First-principles data

crystal & system & theory & remark & shift in adsorption energy vs. the clean surface (positive if weaker) [eV] \\
\hline
(CH3)3CNH2 adsorbed on Mo(110) precovered with 2.3 (Cp) per nm² & 1.75 nm² cell & rev-vdW-DF2 & this method missed its lab check on clean surfaces; the clean surface's cell may differ in width & 0.29 \\
Rh(MeCp)(chd) adsorbed on Rh(111) precovered with 5.7 NH per nm² & 1.57 nm² cell, chd: 1,3-cyclohexadiene & r2SCAN+rVV10//rev-vdW-DF2 & the same calculation in rev-vdW-DF2 missed its lab check on clean surfaces; the slab's lower magnetic state isn't used; it binds differently on the clean surface & 0.69 \\
HCOOH adsorbed on the (0001) face of ruthenium with an existing adlayer of 2.5 acac/nm² & 1.59 nm² cell, acac: acetylacetonate & optB88-vdW//rev-vdW-DF2 & the same calculation in rev-vdW-DF2 missed its lab check on clean surfaces; the clean surface's cell may differ in width & 0.11 \\
CH$_2$ on Ir(111) at an initial Cp coverage of 1.9 nm⁻² & 1.61 nm² surface supercell & rev-vdW-DF2 & this method missed its lab check on clean surfaces; an adsorbed state may be short-lived; the layer has a lower arrangement that the search missed; the clean surface's cell may differ in width & 0.08 \\